Simulation summary

| formula | case | functional | remark | result |
|---|---|---|---|---|
| AlF3 + SiH(CH3)3 → AlHF2 + SiF(CH3)3 (gas-phase ligand exchange) | - | r²SCAN-D4//ωB97X-D3(BJ) | not checked against measurements; the saddle lies below the separated products | enthalpic barrier at 298 K from infinitely separated reactants along the singlet reaction path 0.2 kJ mol⁻¹ |
| the gas-phase insertion Si(CH3)4 + SiHCl → CH3SiHClSi(CH3)2CH3 | - | PBE0-D3(BJ)//ωB97X-D3(BJ) | the same calculation in ωB97M-V missed its lab check on activation energies | enthalpic barrier at 298 K from infinitely separated reactants along the singlet reaction path 44.8 kJ mol⁻¹ |
| the gas-phase protolysis Ta(CH3O)2Cl3 + CH3OH → Ta(CH3O)3Cl2 + HCl | - | PBE0-D3(BJ)//ωB97X-D3(BJ) | the same calculation in ωB97M-V missed its lab check on activation energies; the saddle lies below the separated products | enthalpic barrier at 298 K from infinitely separated reactants along the singlet reaction path -6.4 kJ mol⁻¹ |
| gas-phase reaction Al(C2H5)2(CH3O) + CH3OH → Al(C2H5)(CH3O)2 + C2H6 | - | r²SCAN-D4//ωB97X-D3(BJ) | the same calculation in ωB97M-V missed its lab check on activation energies | enthalpic barrier at 298 K from infinitely separated reactants along the singlet reaction path -36.9 kJ mol⁻¹ |
| protolysis reaction RuF5(g) + HN(CH3)2(g) → Ru(N(CH3)2)F4(g) + HF(g) | - | PW6B95-D3(BJ)//ωB97X-D3(BJ) | the same calculation in ωB97M-V missed its lab check on activation energies; spin-contaminated | enthalpy of the doublet transition state relative to the separated reactants at 298 K -56.2 kJ mol⁻¹ |
| Al(CH3)2Cl + SnCl4 → Al(CH3)Cl2 + Sn(CH3)Cl3 (gas-phase ligand exchange) | - | PW6B95-D3(BJ)//ωB97X-D3(BJ) | not checked against measurements | enthalpic barrier at 298 K from infinitely separated reactants along the singlet reaction path -14.7 kJ mol⁻¹ |
| gas-phase addition MoO2(acac)2 + SiH2Cl2 → MoO(SiH2ClO)(acac)2Cl | acac: acetylacetonate | PW6B95-D3(BJ)//ωB97X-D3(BJ) | not checked against measurements; part of the path wasn't followed, so the barrier may be higher | enthalpic barrier at 298 K from infinitely separated reactants along the singlet reaction path 41.5 kJ mol⁻¹ |
| gas-phase reaction SiI3CH3 + HI → SiI4 + CH4 | - | CCSD(T)//ωB97X-D3(BJ) | the same calculation in ωB97M-V missed its lab check on activation energies; its basis overbinds saddles with such heavy atoms, so the barrier is probably too low | enthalpic barrier at 298 K from infinitely separated reactants along the singlet reaction path 218.5 kJ mol⁻¹ |
| CoCl2 + SiH2Cl2 → CoHCl + SiHCl3 (gas-phase ligand exchange) | - | PW6B95-D3(BJ)//ωB97X-D3(BJ) | not checked against measurements; the saddle lies below the separated products | quartet-path enthalpy barrier at 298 K measured from the separated reactants 38.2 kJ mol⁻¹ |
| gas-phase protolysis Mo(CH2CHCH2)Cp(CO)2 + (CH3)3CNH2 → Mo((CH3)3CNH)Cp(CO)2 + CH3CHCH2 | - | ωB97M-V//ωB97X-D3(BJ) | this method missed its lab check on activation energies | enthalpic barrier at 298 K from infinitely separated reactants along the singlet reaction path 131.1 kJ mol⁻¹ |
| silyl-transfer reaction NiCl2 + SiHCl3 → Ni(SiCl3)Cl + HCl in the gas phase | - | CCSD(T)//ωB97X-D3(BJ) (ωB97X-V for some structures) | not checked against measurements; the saddle lies below the separated products; a large T1 diagnostic; its basis overbinds saddles with such heavy atoms, so the barrier is probably too low | enthalpic barrier at 298 K from infinitely separated reactants along the singlet reaction path 32.0 kJ mol⁻¹ |
| gas-phase reaction of Ru(CH2CHCH2)2 with CH3CH2I giving the oxidative-addition product Ru(CH2CHCH2)2(C2H5)I | - | r²SCAN-D4//ωB97X-D3(BJ) | the same calculation in ωB97M-V missed its lab check on activation energies; part of the path wasn't followed, so the barrier may be higher; backside and radical paths weren't searched | enthalpic barrier at 298 K from infinitely separated reactants along the singlet reaction path -51.6 kJ mol⁻¹ |
| gas-phase reaction RhF6 + H2O2 → Rh(OOH)F5 + HF | - | r²SCAN-D4//ωB97X-D3(BJ) | the same calculation in ωB97M-V missed its lab check on activation energies; part of the path wasn't followed, so the barrier may be higher | enthalpy of the doublet transition state relative to the separated reactants at 298 K 79.1 kJ mol⁻¹ |
| the gas-phase silylation Cu(acac)2 + SiHCl3 → Cu(SiCl3)(acac) + Hacac | Hacac: acetylacetone (enol), acac: acetylacetonate | PW6B95-D3(BJ)//ωB97X-D3(BJ) | not checked against measurements | enthalpy of the doublet transition state relative to the separated reactants at 298 K 125.8 kJ mol⁻¹ |
| gas-phase reaction Mo(N(CH3)2)4 + C6H5OH → Mo(OC6H5)(N(CH3)2)3 + HN(CH3)2 | second reactant: a molecular model of a phenolic hydroxyl; surface modeled: an oxidised carbon mask, or a resist | PBE0-D3(BJ)//ωB97X-D3(BJ) | not checked against measurements | enthalpic barrier at 298 K from infinitely separated reactants along the singlet reaction path -17.1 kJ mol⁻¹ |
| gas-phase abstraction Si(CH3)3(N(CH3)2) + CF3 → Si(CH3)3(N(CH2)(CH3)) + CHF3 | - | PW6B95-D3(BJ)//ωB97X-D3(BJ) | the same calculation in ωB97M-V missed its lab check on activation energies | enthalpy of the doublet transition state relative to the separated reactants at 298 K -0.9 kJ mol⁻¹ |